Computed values

Q: What does RPBE//rev-vdW-DF2 give for CH3O(a) → HCHO(a) + H(a) on the Ir(100) facet (remark: not checked against measurements)?
A: The reaction energy relative to isolated adsorbed species, without coadsorbate interactions is -0.15 eV.

Q: What does optB88-vdW//rev-vdW-DF2 give for HCHO* dissociation to HCO* + H* on CO/Rh(111) with 9.9 CO species/nm² (surface cell area 1.01 nm²) (remark: not checked against measurements)?
A: The reaction energy relative to isolated adsorbed species, without coadsorbate interactions is -0.15 eV.